Within r2SCAN on HSE06 geometries, a Zr substitutional on Y adjacent to an Y vacancy defect in bixbyite yttrium(III) oxide (charge -1, spin 1/2, on the Y site with 6 O at a mean 2.28 Å and the Y site with 6 O at a mean 2.28 Å, about C1 symmetry, nucleus: Y with 6 O at 2.11 to 2.40 Å, 2.4 Å from the atom with the most spin) (remark: this charge is never the stable one; the isotropic part lacks core polarization) is found to have an isotropic hyperfine constant a of yttrium-89 of 5.48 MHz and an anisotropic ⁸⁹Y hyperfine parameter b (A∥ = a + 2b) of -0.90 MHz.